Crystal	Symmetry	Case	Theory	Remark	Axial hyperfine parameter b of ⁹¹Zr (defined by A∥ = a + 2b) [MHz]
monoclinic ZrO2	P2_1/c	N-for-O substitution next to an Y-for-Zr substitution, charge -1, spin 1/2, on the O site with 4 Zr at a mean 2.21 Å, about C1 symmetry, nucleus: Zr with 6 O at 2.07 to 2.25 Å and 1 N at 2.25 Å, 2.25 Å from the atom with the most spin	HSE	this charge is never the stable one; the isotropic part lacks core polarization	0.74
HfZrO4	Pc	Ga-for-Hf substitution next to a Ta-for-Hf substitution, polar orthorhombic phase, Hf and Zr in alternate (001) planes, charge -1, spin 1/2, about C1 symmetry, nucleus: Zr with 7 O at 2.08 to 2.29 Å, 3.39 Å from the atom with the most spin	DD-PBE0 on HSE06 geometries	hardly checked against measurements for such a metal; the isotropic part lacks core polarization	0.67